Calculated properties

compound & case & theory & remark & total electron impact ionisation cross-section at 10 eV [Å²] & total electron impact ionisation cross-section at 12 eV [Å²] & total electron impact ionisation cross-section at 15 eV [Å²] & total electron impact ionisation cross-section at 20 eV [Å²] & total electron impact ionisation cross-section at 30 eV [Å²] & total electron impact ionisation cross-section at 50 eV [Å²] \\
\hline
gaseous V(vinyl)Cl3 & name: trichloro(vinyl)vanadium & binary-encounter-Bethe (BEB) theory on Hartree-Fock orbitals with an ωB97M-V threshold & not checked against measurements; its ionization threshold is unsure; Hartree-Fock's electronic state may differ from DFT's & 0.0839 & 0.272 & 1.83 & 5.64 & 10.9 & 15.3 \\